Calculated properties

Task: estimate the PBEsol+DMFT result for BaMnCO3F2 in P63/m, No. 176.
Answer: largest lasting moment of a d shell in the paramagnet 4.882 μB and largest instantaneous moment of a d shell 4.893 μB

Task: estimate the PET-OMAD-S (machine-learned potential) result for Ti2Au2C in R-3m, No. 166.
Answer: formation energy -0.63 eV/atom